Compound  Symmetry  Case  Functional  Remark  Surface formation energy [J/m²]  measured
(110) lithium gallium sulfide surface  I-42d, no. 122  4.0 Å slab  optB88-vdW  doubtful: it includes the strain energy of another functional's geometry  0.51  -
(110) Li₂AgAl surface  F-43m, no. 216  4.4 Å slab  DFT (PBE)  doubtful: it includes the strain energy of another functional's geometry  0.80  -
(11-20) Nb₂WCN₂ surface  P3m1, no. 156  4.4 Å slab  PET-OMAD-S (machine-learned potential)  -  3.10  -
(010) Sc₄AlN₅ surface  Immm, no. 71  4.4 Å slab  PET-OMAD-S (machine-learned potential)  -  1.18  -
(11-20) Zn₅S₃Se₂ surface  R3m, no. 160  5.7 Å slab  PET-MAD-S 1.6 (machine-learned potential)  -  0.50  -
(111) L12 La₃In surface  -  11.7 Å slab  DFT (PBE)  -  0.73  -
L12 Fe3Pt  Pm-3m  (111) surface, 8.5 Å film  WC  doubtful: it includes the strain energy of another functional's geometry  2.20  -
(11-20) wurtzite zinc sulphide surface  P6₃mc, no. 186  7.6 Å slab  DFT (PBEsol)  -  0.48  -
(100) CoNi₄Si₁₀ surface  C2/m, no. 12  11.0 Å slab  DFT (PBE)  -  1.41  -
(001) α-iron surface  -  12.9 Å slab  DFT (PBEsol)  -  2.98  Fe (δ, Im-3m): mean surface energy = 2.22 J/m² (high temperature, near melting point)
(101) Zr₂Fe surface  I4/mcm, no. 140  10.4 Å slab  DFT (r2SCAN)  -  1.94  -
(110) HfZrC₂ surface  P4/mmm, no. 123  9.3 Å slab  DFT (r2SCAN)  doubtful: it includes the strain energy of another functional's geometry  1.79  -
(001) fcc elemental silver surface  -  10.3 Å slab  PET-OMAD-S (machine-learned potential)  -  1.16  Ag (Fm-3m): mean surface energy = 1.1 J/m²
(110) Heusler Co₂MnGa surface  -  4.0 Å slab  MACE-MPA-0 (machine-learned potential)  -  1.86  -
MgSn2Br6  P-31m  (10-10) surface, 6.1 Å film  vdW-DF-C09  doubtful: it includes the strain energy of another functional's geometry  0.34  -
(010) NbW₂ surface  Fmmm, no. 69  11.4 Å slab  DFT-LDA  doubtful: it includes the strain energy of another functional's geometry  3.36  -
rock-salt ZrN  Fm-3m  (001) surface, 11.4 Å film  DFT (r2SCAN)  doubtful: it includes the strain energy of another functional's geometry  1.50  -
(10-10) PbSnS₂ surface  R-3m, no. 166  4.8 Å slab  DFT (PBEsol)  -  0.29  -
YNaOS  P3m1  (11-20) surface, 4.2 Å film  DFT (PBEsol)  -  0.46  -
(11-20) BeZn₃S₃Se surface  R3m, no. 160  7.5 Å slab  DFT (PBEsol)  -  0.41  -
(010) WMo₂ surface  Fmmm, no. 69  11.1 Å slab  DFT-LDA  doubtful: it includes the strain energy of another functional's geometry  3.34  -
Au  Fm-3m  (001) surface, 8.2 Å film  DFT (PBEsol)  -  1.21  Au (Fm-3m): mean surface energy = 1.41 J/m² (near melting point)
(100) IrCoGe₂ surface  P2₁, no. 4  9.5 Å slab  DFT (PBEsol)  -  1.77  -
(110) CsCl-type IrGa surface  Pm-3m, no. 221  10.8 Å slab  DFT (r2SCAN)  doubtful: it includes the strain energy of another functional's geometry  1.29  -
(100) Ag₂NiSn surface  P4/nmm, no. 129  8.4 Å slab  SevenNet-0 (machine-learned potential)  -  0.90  -
(110) Ti₂PtAu surface  P4/mmm, no. 123  6.0 Å slab  EAM (force field)  -  1.41  -
(110) V₂MnFe surface  P4/mmm, no. 123  6.0 Å slab  BLYP  doubtful: it includes the strain energy of another functional's geometry  2.20  -
nisbite (nickel diantimonide)  -  (010)-oriented surface, 9.4 Å slab  DFT (r2SCAN)  -  0.81  -
(110) TiNbSi₄ surface  F222, no. 22  8.3 Å slab  DFT (PBEsol)  -  2.66  -
(10-10) PdNi₂ surface  P-3m1, no. 164  9.1 Å slab  DFT (r2SCAN)  doubtful: it includes the strain energy of another functional's geometry  1.90  -
Li2GaPTe  P4/mmm  (110) surface, 10.2 Å film  DFT (PBEsol)  doubtful: it includes the strain energy of another functional's geometry  0.35  -
(001) magnesium metagermanate surface  C2/m, no. 12  5.7 Å slab  PET-OMAD-S (machine-learned potential)  -  1.10  -